{"formula": "orthorhombic C2 N2", "sg": "Pbca", "case": "1 GPa", "xc": "HSE06+D3", "volume [Å3/atom]": 16}
{"formula": "orthorhombic Au1 In1 Ni4", "sg": "Cmmm", "xc": "PET-OMat-S (machine-learned potential)", "compression modulus [GPa]": 158}